Calculated properties

compound, symmetry, system, theory, remark, calculated largest energy gap near the Fermi level [eV], calculated E_LUMO − E_HOMO [eV], measured
Al₃GaPAs₃, P3m1, "Vac_Ga×, calculated in a cell of 32 atoms", DFT (r2SCAN), "doubtful: the moment doesn't fit the electron count, so bands are partly filled on this k-mesh", 1.152, 0.000, -
TlSbSe₂, P1, "P_Se (site 1 of 8), 1-in-16 replacement", hybrid DFT (HSE06), -, 0.700, 0.000, "undoped TlSbSe2 (monoclinic, P21): band gap = 0.82 eV (single crystal)"